Computed values

Crystal, Space group, Case, Method, Result
La1 Nb1 Si1, P4/nmm, -, PBEsol, theoretical density 6.48 g/cc; energy above the convex hull of competing phases 51 meV/atom; density of states at the Fermi energy 0.66 per eV per atom
Co3 Mn5, Cmmm, (010) surface plane, r2SCAN, surface energy γ 2.2 J/m^2
1T-vanadium diselenide, -, -, r2SCAN+rVV10, theoretical density 5.63 g/cc; energy above the convex hull of competing phases 11 meV/atom; cohesion energy 4.29 eV/atom; density of states at the Fermi energy 0.45 per eV per atom
Ba4 Br2 Si3, P2_1/c, -, r2SCAN+rVV10, theoretical density 4.60 g/cc; energy above the convex hull of competing phases -19 meV/atom; cohesion energy 4.17 eV/atom
CuIn3As2Te2, P-4m2, -, HSE06+D3, calculated minimum direct energy gap 0.67 eV; calculated Eg (with SOC) 0.48 eV; theoretical density 6.00 g/cc; energy above the convex hull of competing phases 3 meV/atom
Fe5 Ga3 Ge2, P4/mmm, -, r2SCAN, magnetization M 0.0 μB per atom
Ca1 Ir1 Sn2, Cmcm, (010) surface plane, r2SCAN, surface energy γ 0.7 J/m^2
Al2 Mo1 Zn1, I4/mmm, (101) surface plane, r2SCAN, WF 4.6 eV